First-principles data

| crystal | space group | case | functional | remark | lattice thermal conductivity along the b axis at 300 K from the Boltzmann transport equation with a machine-learning potential [W/(m·K)] | lattice thermal conductivity along the c axis at 300 K (BTE, MLIP) [W/(m·K)] |
|---|---|---|---|---|---|---|
| trigonal MnGe4Te2 | #164 | temperature: 300 | Boltzmann equation in PET-OMat, on a structure that the potential relaxed and DFT didn't | without scattering by electrons or spins; metallic, and in good metals electrons carry most of the heat; the lattice part leaves out scattering by electrons, so may be too high | 6.33 | 3.15 |
| GdAlO3 perovskite | - | temperature: 300 | Boltzmann equation in PET-OMat, on a structure that the potential relaxed and DFT didn't | without scattering by spins | 7.42 | 8.76 |
| α-CuMoO4 | P-1 | temperature: 300 | Boltzmann equation in PET-OMat, on a structure that the potential relaxed and DFT didn't | without scattering by spins | 0.94 | 0.73 |
| Mg4NiO5 | R-3m | temperature: 300 | Boltzmann equation in PET-OMat, on a structure that the potential relaxed and DFT didn't | without scattering by spins | 22.71 | 12.59 |
| Ru2TaIn | Fm-3m | temperature: 300 | Boltzmann equation in PET-MAD, on a structure that the potential relaxed and DFT didn't | without scattering by electrons | 19.52 | 19.52 |
| Ni2SiO4 spinel | - | temperature: 300 | Boltzmann equation in PET-OMat, on a structure that the potential relaxed and DFT didn't | without scattering by spins | 24.73 | 24.73 |
| triclinic Fe2F5 | #2 | temperature: 300 | Boltzmann equation in PET-OMat, on a structure that the potential relaxed and DFT didn't | without scattering by spins | 1.21 | 2.02 |
| CdGe8Se2 | P-3m1 | temperature: 300 | Boltzmann equation in PET-MAD, on a structure that the potential relaxed and DFT didn't | without scattering by electrons | 7.52 | 3.80 |
| tetragonal Tl2Pd5Se6 | #136 | temperature: 300 | Boltzmann equation in PET-MAD, on a structure that the potential relaxed and DFT didn't | without scattering by electrons; metallic, and in good metals electrons carry most of the heat; the lattice part leaves out scattering by electrons, so may be too high | 1.06 | 1.05 |
| monoclinic K3Ni5O10 | #8 | temperature: 300 | Boltzmann equation in PET-OMat, on a structure that the potential relaxed and DFT didn't | without scattering by spins | 3.53 | 0.88 |
| tetragonal BaCuF4 | #140 | temperature: 300 | Boltzmann equation in PET-OMat, on a structure that the potential relaxed and DFT didn't | without scattering by spins | 1.74 | 1.39 |
| cubic CaCu3Ti4O12 | #204 | temperature: 300 | Boltzmann equation in PET-OMat, on a structure that the potential relaxed and DFT didn't | without scattering by spins | 3.91 | 3.91 |